At the r²SCAN level, CuP2S6 (C2/c) shows a number of electrons in occupied 3d states per Cu atom of 9.6, a barycentre of the filled part of the Cu 3d band referenced to the Fermi energy of -2.04 eV, a number of electrons in occupied 3p states per P atom of 2.8, a number of electrons in occupied 3p states per S atom of 4.5 and a barycentre of the filled part of the S 3p band referenced to the Fermi energy of -2.93 eV.

According to r²SCAN, CsZnP3O9 (R3) has a number of electrons in occupied 5p states per Cs atom of 6.0, a Cs 5p-band center vs. VBM (occupied states) of -5.26 eV, a number of electrons in occupied 3d states per Zn atom of 10, a Zn 3d-band center vs. VBM (occupied states) of -2.94 eV, a number of electrons in occupied 3p states per P atom of 1.1 and a P 3p-band center vs. VBM (occupied states) of -5.51 eV.

At the r2SCAN+U level, AgCoF4 (C2/m) shows a number of electrons in occupied 4d states per Ag atom of 9.9, an Ag 4d-band center vs. VBM (occupied states) of -1.06 eV, a number of electrons in occupied 3d states per Co atom of 6.6, a Co 3d-band center vs. VBM (occupied states) of -5.85 eV, a number of electrons in occupied 2p states per F atom of 5.7 and a F 2p-band center vs. VBM (occupied states) of -4.18 eV.

At the r²SCAN level, SrCaPd2 (Fm-3m) shows a number of electrons in occupied 4d states per Pd atom of 9.7 and a barycentre of the filled part of the Pd 4d band referenced to the Fermi energy of -2.44 eV.

According to r2SCAN+rVV10, SnAsI5 (P-1) has a number of electrons in occupied 5s states per Sn atom of 1.9, a Sn 5s-band center vs. VBM (occupied states) of -5.35 eV, a number of electrons in occupied 5p states per Sn atom of 1.7, a number of electrons in occupied 4s states per As atom of 1.9, an As 4s-band center vs. VBM (occupied states) of -11.09 eV and a number of electrons in occupied 4p states per As atom of 2.8.

At the r²SCAN level, barium dioxide (Cmce) shows a number of electrons in occupied 5p states per Ba atom of 5.9, a Ba 5p-band center vs. VBM (occupied states) of -11.46 eV, a number of electrons in occupied 2p states per O atom of 4.7 and an O 2p-band center vs. VBM (occupied states) of -3.00 eV.

At the r²SCAN level, La3YIn2 (Pmc21) shows a number of electrons in occupied 5d states per La atom of 2.2, a barycentre of the filled part of the La 5d band referenced to the Fermi energy of -1.30 eV, a number of electrons in occupied 4f states per La atom of 0.1, a barycentre of the filled part of the La 4f band referenced to the Fermi energy of -0.75 eV, a number of electrons in occupied 4d states per Y atom of 1.8 and a barycentre of the filled part of the Y 4d band referenced to the Fermi energy of -1.17 eV.

At the r²SCAN level, LaVSi (P4/nmm) shows a number of electrons in occupied 3p states per Si atom of 3.0 and a barycentre of the filled part of the Si 3p band referenced to the Fermi energy of -2.39 eV.

According to r2SCAN+rVV10, C6H12N4OS (P-1) has a number of electrons in occupied 2p states per N atom of 3.3, a N 2p-band center vs. VBM (occupied states) of -5.11 eV, a number of electrons in occupied 3p states per S atom of 4.4 and a S 3p-band center vs. VBM (occupied states) of -1.51 eV.

According to r2SCAN+rVV10, Sr2Bi3 (Immm) has a number of electrons in occupied 6s states per Bi atom of 1.9, a barycentre of the filled part of the Bi 6s band referenced to the Fermi energy of -10.60 eV, a number of electrons in occupied 6p states per Bi atom of 3.9 and a barycentre of the filled part of the Bi 6p band referenced to the Fermi energy of -2.10 eV.

At the r²SCAN level, URhSb (F-43m) shows a number of electrons in occupied 5s states per Sb atom of 1.4, a barycentre of the filled part of the Sb 5s band referenced to the Fermi energy of -9.84 eV, a number of electrons in occupied 5p states per Sb atom of 3.3 and a barycentre of the filled part of the Sb 5p band referenced to the Fermi energy of -3.15 eV.

According to r²SCAN, Hf5Ru4Ag (P4/mmm) has a number of electrons in occupied 5d states per Hf atom of 2.9, a barycentre of the filled part of the Hf 5d band referenced to the Fermi energy of -2.91 eV, a number of electrons in occupied 4d states per Ru atom of 7.4, a barycentre of the filled part of the Ru 4d band referenced to the Fermi energy of -2.91 eV, a number of electrons in occupied 4d states per Ag atom of 9.7 and a barycentre of the filled part of the Ag 4d band referenced to the Fermi energy of -5.55 eV.

At the r2SCAN+U level, MnSnTeO6 (P321) shows a number of electrons in occupied 3d states per Mn atom of 5.1, a Mn 3d-band center vs. VBM (occupied states) of -2.06 eV, a number of electrons in occupied 5s states per Sn atom of 0.6, a Sn 5s-band center vs. VBM (occupied states) of -7.84 eV, a number of electrons in occupied 5p states per Sn atom of 0.9 and a Sn 5p-band center vs. VBM (occupied states) of -5.36 eV.

At the r2SCAN+rVV10 level, CsBr2Cl6 (C2/c) shows a number of electrons in occupied 5p states per Cs atom of 6.0, a Cs 5p-band center vs. VBM (occupied states) of -6.74 eV, a number of electrons in occupied 4p states per Br atom of 4.9, a Br 4p-band center vs. VBM (occupied states) of -2.29 eV, a number of electrons in occupied 3p states per Cl atom of 5.1 and a Cl 3p-band center vs. VBM (occupied states) of -2.27 eV.

According to r²SCAN, Sc6O5 (C2/m) has a number of electrons in occupied 3d states per Sc atom of 1.8, a barycentre of the filled part of the Sc 3d band referenced to the Fermi energy of -3.21 eV, a number of electrons in occupied 2p states per O atom of 5.0 and a barycentre of the filled part of the O 2p band referenced to the Fermi energy of -7.21 eV.

At the r²SCAN level, phenakite-type LiZnAsO4 shows a number of electrons in occupied 3d states per Zn atom of 9.9, a Zn 3d-band center vs. VBM (occupied states) of -3.72 eV, a number of electrons in occupied 4s states per As atom of 0.5, an As 4s-band center vs. VBM (occupied states) of -8.36 eV, a number of electrons in occupied 4p states per As atom of 1.2 and an As 4p-band center vs. VBM (occupied states) of -4.55 eV.

At the r²SCAN level, Mg2Pt3Ge (P63/mmc) shows a number of electrons in occupied 5d states per Pt atom of 9.1, a barycentre of the filled part of the Pt 5d band referenced to the Fermi energy of -3.77 eV, a number of electrons in occupied 4s states per Ge atom of 1.6, a barycentre of the filled part of the Ge 4s band referenced to the Fermi energy of -9.30 eV, a number of electrons in occupied 4p states per Ge atom of 3.1 and a barycentre of the filled part of the Ge 4p band referenced to the Fermi energy of -4.68 eV.

At the r²SCAN level, La3NiGeS7 (P1) shows a number of electrons in occupied 5d states per La atom of 1.7, a number of electrons in occupied 4f states per La atom of 0.2, a La 4f-band center vs. VBM (occupied states) of -2.25 eV, a number of electrons in occupied 3d states per Ni atom of 8.7, a Ni 3d-band center vs. VBM (occupied states) of -1.80 eV and a number of electrons in occupied 4s states per Ge atom of 1.1.

According to r²SCAN, Y2NiGaGe5 (Amm2) has a number of electrons in occupied 4p states per Ga atom of 2.1, a barycentre of the filled part of the Ga 4p band referenced to the Fermi energy of -3.72 eV, a number of electrons in occupied 4s states per Ge atom of 1.4, a barycentre of the filled part of the Ge 4s band referenced to the Fermi energy of -8.47 eV, a number of electrons in occupied 4p states per Ge atom of 2.7 and a barycentre of the filled part of the Ge 4p band referenced to the Fermi energy of -3.01 eV.

According to r2SCAN+rVV10, C13H22N2O2 (P-1) has a number of electrons in occupied 2p states per C atom of 2.8, a C 2p-band center vs. VBM (occupied states) of -4.44 eV, a number of electrons in occupied 1s states per H atom of 0.7, a H 1s-band center vs. VBM (occupied states) of -4.71 eV, a number of electrons in occupied 2p states per O atom of 4.7 and an O 2p-band center vs. VBM (occupied states) of -2.61 eV.

According to r²SCAN, CePd2Ga2 (P4/nmm) has a number of electrons in occupied 5d states per Ce atom of 2.0, a barycentre of the filled part of the Ce 5d band referenced to the Fermi energy of -2.44 eV, a number of electrons in occupied 4f states per Ce atom of 1.1, a barycentre of the filled part of the Ce 4f band referenced to the Fermi energy of -0.35 eV, a number of electrons in occupied 4d states per Pd atom of 9.2 and a barycentre of the filled part of the Pd 4d band referenced to the Fermi energy of -3.48 eV.

At the r2SCAN+rVV10 level, Rb3Ce2PuTe6 (C2/m) shows a number of electrons in occupied 4p states per Rb atom of 6.0, a Rb 4p-band center vs. VBM (occupied states) of -11.59 eV, a number of electrons in occupied 5d states per Ce atom of 1.8, a number of electrons in occupied 4f states per Ce atom of 1.2, a Ce 4f-band center vs. VBM (occupied states) of -0.16 eV and a number of electrons in occupied 6d states per Pu atom of 2.1.

According to r²SCAN, Co2VAl (Fm-3m) has a number of electrons in occupied 3d states per Co atom of 7.9, a barycentre of the filled part of the Co 3d band referenced to the Fermi energy of -2.32 eV, a number of electrons in occupied 3d states per V atom of 3.9, a barycentre of the filled part of the V 3d band referenced to the Fermi energy of -2.46 eV, a number of electrons in occupied 3p states per Al atom of 2.7 and a barycentre of the filled part of the Al 3p band referenced to the Fermi energy of -3.64 eV.

At the r2SCAN+rVV10 level, Cu2ZrTe3 (C2/m) shows a number of electrons in occupied 3d states per Cu atom of 9.8, a barycentre of the filled part of the Cu 3d band referenced to the Fermi energy of -3.08 eV, a number of electrons in occupied 4d states per Zr atom of 3.0, a barycentre of the filled part of the Zr 4d band referenced to the Fermi energy of -3.01 eV, a number of electrons in occupied 5s states per Te atom of 1.8 and a barycentre of the filled part of the Te 5s band referenced to the Fermi energy of -11.78 eV.